Calculated properties

DFT-r2SCAN predicts that ZrY (space group Pbcm) has an elastic constant C44 of 27.9 GPa, an elastic constant C55 of 35.9 GPa and an elastic constant C66 of 33.4 GPa.

DFT-r2SCAN gives SrRuTeO6 (space group P312) an elastic constant C11 of 230 GPa, an elastic constant C12 of 121 GPa, an elastic constant C13 of 55.7 GPa, an elastic constant C33 of 107 GPa, an elastic constant C44 of 39.8 GPa and an elastic constant C15 of -15.2 GPa.

r2SCAN+rVV10 gives YbH6S4O16 (space group P-1) an elastic constant C45 of 2.8 GPa, an elastic constant C46 of 3.4 GPa and an elastic constant C56 of -4.4 GPa.

DFT-r2SCAN gives α-AlLiSi2O6 an elastic constant C46 of 2.4 GPa.

DFT-r2SCAN gives Nb5TaC6 (space group C2/m) an elastic constant C44 of 249 GPa, an elastic constant C55 of 245 GPa, an elastic constant C66 of 215 GPa, an elastic constant C15 of -44.6 GPa, an elastic constant C25 of 45.1 GPa and an elastic constant C35 of 0.4 GPa.

DFT-r2SCAN predicts that Cu2KH3Se2O10 (space group C2/m) has an elastic constant C46 of 1.1 GPa.

DFT-r2SCAN predicts that SrSiN2 (space group P21/c) has an elastic constant C44 of 40.4 GPa, an elastic constant C55 of 66.2 GPa, an elastic constant C66 of 30.9 GPa, an elastic constant C15 of 7.5 GPa, an elastic constant C25 of -1.3 GPa and an elastic constant C35 of -60.3 GPa.

DFT-r2SCAN predicts that InAu4Hf (space group C2/m) has an elastic constant C11 of 246 GPa, an elastic constant C12 of 119 GPa, an elastic constant C13 of 103 GPa, an elastic constant C22 of 157 GPa, an elastic constant C23 of 112 GPa and an elastic constant C33 of 158 GPa.

DFT-r2SCAN gives MnNbTi4 (space group C2/m) an elastic constant C11 of 239 GPa, an elastic constant C12 of 115 GPa, an elastic constant C13 of 95.0 GPa, an elastic constant C22 of 222 GPa, an elastic constant C23 of 95.8 GPa and an elastic constant C33 of 229 GPa.

r2SCAN+rVV10 gives AgHgI2 (space group P-1) an elastic constant C24 of -5.3 GPa, an elastic constant C25 of -0.1 GPa, an elastic constant C26 of 2.7 GPa, an elastic constant C34 of 3.0 GPa, an elastic constant C35 of -0.5 GPa and an elastic constant C36 of 1.5 GPa.

DFT-r2SCAN predicts that ZnNbTiHf (space group P4mm) has an elastic constant C11 of 126 GPa, an elastic constant C12 of 116 GPa, an elastic constant C13 of 92.1 GPa, an elastic constant C33 of 140 GPa, an elastic constant C44 of 56.9 GPa and an elastic constant C66 of 60.9 GPa.

DFT-r2SCAN predicts that Mg2LaP2 (space group P-3m1) has an elastic constant C11 of 131 GPa, an elastic constant C12 of 43.7 GPa, an elastic constant C13 of 45.9 GPa, an elastic constant C33 of 126 GPa, an elastic constant C44 of 60.7 GPa and an elastic constant C14 of 8.4 GPa.

DFT-r2SCAN gives OsMg2H6 (space group Fm-3m) an elastic constant C11 of 164 GPa, an elastic constant C12 of 43.4 GPa and an elastic constant C44 of 57.8 GPa.

DFT-r2SCAN predicts that BaGa3Al (space group I4mm) has an elastic constant C11 of 84.7 GPa, an elastic constant C12 of 31.4 GPa, an elastic constant C13 of 39.4 GPa, an elastic constant C33 of 96.2 GPa, an elastic constant C44 of 44.5 GPa and an elastic constant C66 of 38.6 GPa.

DFT-r2SCAN predicts that InMg4 (space group I4/m) has an elastic constant C16 of -4.1 GPa.

r2SCAN+rVV10 predicts that Ba2MnTe2F2 (space group P-4m2) has an elastic constant C11 of 85.6 GPa, an elastic constant C12 of 24.8 GPa, an elastic constant C13 of 36.4 GPa, an elastic constant C33 of 47.7 GPa, an elastic constant C44 of 30.5 GPa and an elastic constant C66 of 21.3 GPa.

DFT-r2SCAN predicts that CaGeN2 (space group Pna21) has an elastic constant C44 of 95.3 GPa, an elastic constant C55 of 38.2 GPa and an elastic constant C66 of 98.3 GPa.

DFT-r2SCAN predicts that SrLa2In2 (space group P4/mbm) has an elastic constant C11 of 67.3 GPa, an elastic constant C12 of 22.2 GPa, an elastic constant C13 of 35.7 GPa, an elastic constant C33 of 42.9 GPa, an elastic constant C44 of 26.0 GPa and an elastic constant C66 of 30.6 GPa.

DFT-r2SCAN predicts that Bi3Ti2Sb (space group Fmm2) has an elastic constant C44 of 64.4 GPa, an elastic constant C55 of 29.3 GPa and an elastic constant C66 of 29.0 GPa.

DFT-r2SCAN predicts that GaInYLa (space group P4mm) has an elastic constant C11 of 76.3 GPa, an elastic constant C12 of 49.3 GPa, an elastic constant C13 of 50.3 GPa, an elastic constant C33 of 78.8 GPa, an elastic constant C44 of 43.7 GPa and an elastic constant C66 of 47.7 GPa.

DFT-r2SCAN predicts that CuLuO3 (space group Pnma) has an elastic constant C11 of 183 GPa, an elastic constant C12 of 155 GPa, an elastic constant C13 of 81.0 GPa, an elastic constant C22 of 331 GPa, an elastic constant C23 of 110 GPa and an elastic constant C33 of 239 GPa.

r2SCAN+rVV10 gives α-mercurous molybdate an elastic constant C44 of 12.7 GPa, an elastic constant C55 of 55.2 GPa, an elastic constant C66 of 5.9 GPa, an elastic constant C15 of 31.6 GPa, an elastic constant C25 of 13.5 GPa and an elastic constant C35 of 51.8 GPa.

r2SCAN+rVV10 gives Bi2Y3P (space group P-3m1) an elastic constant C11 of 118 GPa, an elastic constant C12 of 36.4 GPa, an elastic constant C13 of 51.3 GPa, an elastic constant C33 of 113 GPa, an elastic constant C44 of 59.3 GPa and an elastic constant C14 of 18.3 GPa.

r2SCAN+rVV10 gives La6AsP3Se2 (space group C2/m) an elastic constant C46 of -10.4 GPa.